Formula	Case	Method	Remark	net growth per cycle (GPC) of Cu at 100 °C [atoms/nm²]	net growth per cycle (GPC) of Cu at 200 °C [atoms/nm²]	net growth per cycle (GPC) of Cu at 400 °C [atoms/nm²]
thermal ALD of Cu on Cu(111) from Cu(hfac)2, then HI, then H2	doses: 10 Pa for 2 s then 100 Pa for 10 s then 100 Pa for 10 s, with 5 s purges, hfac: hexafluoroacetylacetonate	a mean-field microkinetic model on r2SCAN+rVV10//rev-vdW-DF2 (worse than guessing on published processes)	this model missed its lab check; the precursor already loosens a ligand as it lands; the model has no sink for the precursor's carbon, so any that stays limits growth; self-limited growth	0.19	1.1	0.96